PBEsol predicts that SnZrGe2O7 (C2, #5) (remark: doubtful) has an electron effective mass m* of 1.13 mₑ.
PBEsol predicts that Sc3InBi2O4 (Amm2, #38) has a calculated VBM–CBM gap of 0.00 eV.
HISS predicts that Ga3AlN2SbP (Cm, #8) (remark: doubtful: the cell isn't fully relaxed) has a density of electronic states g(E) within roughly 0.4 eV on either side of the Fermi level of 0.162 states/eV per atom and an energy of mixing ΔE_mix (reference states: Ga3AlN2P2 and Ga3AlN2Sb2, both in space group Cmm2) of 106.0 meV atom⁻¹.
PBEsol predicts that Sc3BPb (Pm-3m, #221) has a speed of sound (longitudinal, polycrystalline) of 5.504 km/s, a polycrystalline shear wave velocity of 3.455 km/s and an elastic Debye temperature θ_D of 418.2 K.
PET-OMat-S (machine-learned potential) gives ZrV3B4 (Pmm2, #25) a modulus of rigidity (Hill average) of 168.1 GPa, a Hill Young's modulus E_H of 404.1 GPa, a VRH Poisson's ratio of 0.202, a speed of sound (longitudinal, polycrystalline) of 8.795 km/s, a polycrystalline shear wave velocity of 5.377 km/s and an elastic Debye temperature θ_D of 813.6 K.
OFR2 predicts that LuHfZr2 (Cmmm, #65) has a density of electronic states g(E) within roughly 0.2 eV on either side of the Fermi level of 1.410 states/eV per atom and a mean Fermi speed of 3.735 10⁵ m/s.
rVV10 predicts that ordered SnS0.25Se0.25Te0.5 (Pm, #6) (same cell size and shape as Ge4SSeTe2) has a calculated VBM–CBM gap of 0.00 eV.
vdW-DF3-opt1 gives Sr2AuCu (R3m, #160) an average volume per atom of 31.9 A^3/atom.
SevenNet-l3i5 (machine-learned potential) predicts that Y3PdIn2Al3 (P-62m) has a modulus of rigidity (Hill average) of 28.07 GPa, a Hill Young's modulus E_H of 74.65 GPa, a C11 of 101.6 GPa, a C12 of 57.47 GPa, a C13 of 56.42 GPa and a C33 of 114.8 GPa.
PBEsol gives Ag2CuSnS4 (I-4, #82) a bulk resistivity at room temperature of 47.4 μΩ·cm.
EAM (force field) predicts that WMoPt4 (P4/mmm) (+1.6% uniaxial strain along [001]) has a lowest optical phonon frequency at Γ (imaginary shown as negative) of 45.15 cm-1.
SevenNet-l3i5+D3(BJ) (machine-learned potential) gives Rb2CaZnF6 (Fm-3m) (remark: without LO-TO splitting) an ω_max(Γ) of 490 cm-1.
SOGGA11 predicts that WNb2Si2 (P4/mbm, #127) has an average volume per atom of 15.5 A^3/atom.
r2SCAN+D3(BJ) predicts that CeOHI (R-3m, #166) (remark: without LO-TO splitting) has an ω_max(Γ) of 1103 cm-1.
LDA gives LuScTa2O8 (P2, #3) an average volume per atom of 11.6 A^3/atom.
PBEsol predicts that HfZnNiAl (P63mc) has a density of electronic states g(E) within roughly 0.2 eV on either side of the Fermi level of 0.351 states/eV per atom, a modulus of rigidity (Hill average) of 76.23 GPa, a Hill Young's modulus E_H of 194.3 GPa, a C11 of 242.8 GPa, a C12 of 99.55 GPa and a C13 of 86.17 GPa.
r2SCAN+D3(BJ) predicts that 1T-HfSe2 (P-3m1, #164) (-2% strain applied along the [0001] axis) has an average volume per atom of 24.7 A^3/atom.
PBEsol+DMFT predicts that ScZrCo2 (Cmmm, #65) has a largest paramagnetic-state d-shell local moment at long times of 0.404 μ_B, a max. instantaneous d moment of 1.479 μ_B and a quasiparticle mass enhancement 1/Z of 1.696.
MACE-MPA-0+D3(BJ) (machine-learned potential) gives SnHfO4 (Pmmm, #47) (remark: without LO-TO splitting) an ω_max(Γ) of 765 cm-1.
r2SCAN+D3(BJ) gives BaSr5O6 (P-62m, #189) a static k value of 14.4.
r2SCAN+rVV10 gives NbPt2Zn3 (P4/mmm, #123) a ΔH_f of -0.43 eV per atom.
LDA predicts that Fe3Al (Fm-3m, #225) ((111) in-plane biaxial strain of +3.6%) has an average volume per atom of 11.7 A^3/atom.
PBEsol predicts that SnGe2STe2 (P3m1, #156) has a lowest optical phonon frequency at Γ (imaginary shown as negative) of 59.73 cm-1.
r2SCAN+rVV10 predicts that Cs2Pb2O3 (R-3m) has a reciprocal of the direction-averaged inverse hole effective mass of 0.313 mₑ.